## *HCHO → *HCO + *H on CO*-precovered Ru(0001), 9.8 CO* nm⁻², supercell area of 1.02 nm²
rev-vdW-DF2 results
C-H distance in the transition state (breaking bond): 1.55 Å
magnitude of the transition state's imaginary frequency (rigid slab): 571 cm-1
net Bader charge on the adsorbate in the transition state: -0.40 e
zero-point correction to the forward barrier: -0.14 eV

## CH₂N* → HCN* + H* on the Al-terminated Ni₂Al₃(101̄1) surface
rev-vdW-DF2 results
C-H distance in the transition state (breaking bond): 1.92 Å
magnitude of the transition state's imaginary frequency (rigid slab): 545 cm-1
net Bader charge on the adsorbate in the transition state: -2.52 e
zero-point correction to the forward barrier: -0.15 eV

## reaction Rh(EtCp)(cod)* → Rh(cyclo[C(CHCH3)CHCHCHCH])(cod)* + H* on Rh(211) precovered with 11.2 H per nm², 1.78 nm² cell, cod: 1,5-cyclooctadiene
rev-vdW-DF2 results
C-H distance in the transition state (breaking bond): 1.61 Å
magnitude of the transition state's imaginary frequency (rigid slab): 666 cm-1
net Bader charge on the adsorbate in the transition state: 0.25 e
zero-point correction to the forward barrier: -0.13 eV

## reaction Ti(C6H6)2* → Ti(cyclo[CCHCHCHCHCH])(C6H6)* + H* on Si-terminated C54-TiSi2(111) precovered with 7.7 CH3 per nm², supercell area of 1.82 nm²
rev-vdW-DF2 results
remark: the surface itself rearranges; the layer rearranges into a higher form than its reference, and a lower one may exist; the barrier may be too low, as DFT didn't follow the whole path
C-H distance in the transition state (breaking bond): 1.66 Å
magnitude of the transition state's imaginary frequency (rigid slab): 711 cm-1
net Bader charge on the adsorbate in the transition state: -0.50 e
zero-point correction to the forward barrier: -0.14 eV

## the reaction CHCHCCHCCH* + O* → CHCHCCHCC* + OH* on Ir(100)
rev-vdW-DF2 results
C-H distance in the transition state (breaking bond): 1.39 Å
H-O distance in the transition state (forming bond): 1.26 Å
magnitude of the transition state's imaginary frequency (rigid slab): 1518 cm-1
net Bader charge on the adsorbate in the transition state: -1.36 e
zero-point correction to the forward barrier: -0.11 eV

## H transfer to the surface (Ni(CH₂CHCH₂)₂* → Ni(CH₂CHCH₂)(CH₂CHCH)* + H*) on the Si-terminated NiSi₂(111) slab with a preadsorbed Cl layer of 7.8 atoms nm⁻², supercell area of 1.15 nm²
rev-vdW-DF2 results
remark: the surface itself rearranges; the layer rearranges into a higher form than its reference, and a lower one may exist
C-H distance in the transition state (breaking bond): 1.74 Å
magnitude of the transition state's imaginary frequency (rigid slab): 693 cm-1
net Bader charge on the adsorbate in the transition state: -0.28 e
zero-point correction to the forward barrier: -0.18 eV

## reaction Sc(MeCp)3* → Sc(cyclo[C(CH2)CHCHCHCH])(MeCp)2* + H* on Al/Sc-terminated Al3Sc(111) precovered with 6.9 H per nm², supercell area of 2.03 nm²
rev-vdW-DF2 results
remark: the barrier may be too high, as the path starts above the reactants' lowest state; the search may have missed a lower arrangement of the layer
C-H distance in the transition state (breaking bond): 1.62 Å
magnitude of the transition state's imaginary frequency (rigid slab): 977 cm-1
net Bader charge on the adsorbate in the transition state: -0.79 e
zero-point correction to the forward barrier: -0.18 eV

## the reaction RuCp2* → Ru(cyclo[CCHCHCHCH])(Cp)* + H* on Al/Ru-terminated RuAl(110)
rev-vdW-DF2 results
C-H distance in the transition state (breaking bond): 1.47 Å
magnitude of the transition state's imaginary frequency (rigid slab): 657 cm-1
net Bader charge on the adsorbate in the transition state: -0.25 e
zero-point correction to the forward barrier: -0.14 eV

## the reaction (Cp)* → cyclo[CCHCHCHCH]* + H* on Al-terminated D023-ZrAl3(110)
rev-vdW-DF2 results
C-H distance in the transition state (breaking bond): 1.67 Å
magnitude of the transition state's imaginary frequency (rigid slab): 968 cm-1
net Bader charge on the adsorbate in the transition state: -1.89 e
zero-point correction to the forward barrier: -0.22 eV

## Cu(hfac)(cod)* → Cu(cyclo[CH₂CH₂CHCHCH₂CHCHCH])(hfac)* + H* step on the aluminum-terminated θ-CuAl₂(001) surface precovered with 1.6 CH₃CH(CH₂)CH₃ per nm², 1.83 nm² cell, cod: 1,5-cyclooctadiene, hfac: hexafluoroacetylacetonate
rev-vdW-DF2 results
remark: the layer has a lower arrangement that the search missed
C-H distance in the transition state (breaking bond): 1.67 Å
magnitude of the transition state's imaginary frequency (rigid slab): 1034 cm-1
net Bader charge on the adsorbate in the transition state: -3.40 e
zero-point correction to the forward barrier: -0.22 eV